First-principles data

According to r2SCAN, Y2Al3 (Fdd2) has a site magnetic moment (max.) of 0.03 Bohr magnetons, a saturation magnetization of 0.02 T and a modulus of the electron spin polarization P(E_F) of 13 %.
At the r2SCAN+U level, Mo2O(PO4)2 (Pnma) (remark: the magnetic order is undecided) shows a site magnetic moment (max.) of 1.19 Bohr magnetons, a saturation magnetization of 0.26 T and a FM stabilisation energy against the most favourable competing order of 0.0 meV per magnetic atom.
According to r2SCAN, Y16BiHf15O56 (R-3m) (remark: the magnetic order is undecided) has a site magnetic moment (max.) of 0.13 Bohr magnetons and a saturation magnetization of 0.01 T.
According to r2SCAN, Cu3IO4 (Fm-3m) has a site magnetic moment (max.) of 0.58 Bohr magnetons, a saturation magnetization of 0.00 T and a FM stabilisation energy against the most favourable competing order of -57 meV per magnetic atom.
According to r2SCAN+rVV10, Sc8Te3 (C2/m) (remark: the magnetic order is undecided) has a site magnetic moment (max.) of 0.14 Bohr magnetons, a saturation magnetization of 0.01 T, a modulus of the electron spin polarization P(E_F) of 6 % and a FM stabilisation energy against the most favourable competing order of 2 meV per magnetic atom.
According to HSE06, Ag8Ga7MoO16 (R-3m) (remark: the magnetic order is undecided) has a site magnetic moment (max.) of 1.66 Bohr magnetons and a saturation magnetization of 0.00 T.
At the r2SCAN0 level, Hf15TaO32 (P1) (remark: the magnetic order is undecided) shows a site magnetic moment (max.) of 0.39 Bohr magnetons and a saturation magnetization of 0.02 T.
At the r2SCAN level, RuPt7 (Fm-3m) shows a site magnetic moment (max.) of 1.81 Bohr magnetons, a saturation magnetization of 0.00 T and a modulus of the electron spin polarization P(E_F) of 0.00 %.